First-principles data

* α-cristobalite SiO2(101) slab with single (Q3) silanols at a coverage of 4.9 nm⁻², surface O atom (bonded to Si; accepting an H bond from N, accepting 2 H bonds from O; 0.3 Å below the adsorbate-free surface's top heavy atom) beside reacted N,N'-dimethylacetamidine (turned into C4H11N2 (with H from the slab, with no bond to the surface)), at a coverage of 0.61/nm²: PBEsol ΔSCF on r2SCAN+rVV10 geometries (remark: its lab check passed, but had no case like this; other products may be lower) O 1s XPS peak position on a binding-energy scale zeroed at the adsorbate-free surface's vacuum level and calibrated with one measured line 535.64 eV, EB(O 1s) − EB(substrate O 1s) -2.30 eV